half-Heusler LuNiBi in F-43m by DFT-PBE -> cell volume per atom 21.9 A^3/atom
6H-SiC in P63mc, started as P63mc (form 1) by WC (remark: doubtful: it includes the strain energy of another functional's geometry) -> ΔHf -0.26 eV per atom [expt.: formation enthalpy = -65.2 kJ/mol, or -0.338 eV/atom (6H, 298 K)]
AsTaO4 in Pnna by SevenNet-0 (machine-learned potential) -> cell volume per atom 13.8 A^3/atom
half-Heusler ScNiSb by PET-OMat-S (machine-learned potential) -> cell volume per atom 18.9 A^3/atom